DFT results

r²SCAN+rVV10 predicts that a surface Ta atom (bonded to 2 H and 10 Ta; level with the adsorbate-free surface's top heavy atom; one of 2 alike) beside reacted GeH4 (split into GeH (on Ta) and 3 × H (on Ta)) on pristine Ta(110) (coverage 0.81 per nm²) (remark: other products may be lower) has a length of the shortest tantalum–hydrogen bond of 2.00 Å, a maximum bond distance r_max(Ta–H) of 2.02 Å, a shortest Ta–Ta bond of 2.80 Å and a length of the longest tantalum–tantalum bond of 3.30 Å.